Simulation summary

## GaAl$_3$Sb$_4$ (R3m), under biaxial strain of -0.75% in the (0001) plane
PBE results
volume per atom: 30 Å³ per atom

## SnGe$_3$Se$_4$ (Pm)
PBEsol results
volume per atom: 23 Å³ per atom

## TaNbO$_4$ (Pmmm), -2.4% [010] uniaxial strain
SevenNet-0 (machine-learned potential) results
volume per atom: 12 Å³ per atom

## SrPbTi$_2$O$_6$ (Fm$\bar{3}$m), +1.5% [111] uniaxial strain
PBE results
volume per atom: 12 Å³ per atom

## VSiC$_2$ (P3m1), magnetic moments reversed on every other (10$\bar{1}$0) plane
PBE results
volume per atom: 11 Å³ per atom

## CoPt3Si8 (R-3m)
PBE results
volume per atom: 15 Å³ per atom

## HfTa2C3 (I4/mmm)
PBE results
volume per atom: 12 Å³ per atom

## Ti3InN (Pm-3m), +2.25% uniaxial strain along [110]
PBE results
volume per atom: 15 Å³ per atom